Calculated properties

Ba3Ni2O6 [I4/mmm], (101) surface, slab thickness = 3.8 Å | HSE06 (remark: doubtful: it includes the strain energy of another functional's geometry) | surface energy: 0.61 J/m²
La5Ag3 [P4/mmm], (110) surface, slab thickness = 5.3 Å | r²SCAN | surface energy: 0.78 J/m²
Zr2CoSi2 [C2/m], (010) surface, slab thickness = 5.8 Å | PBEsol | surface energy: 2.63 J/m²
TiPt [P4/mmm], (110) surface, 9.8 Å film | PBEsol | surface energy: 2.46 J/m²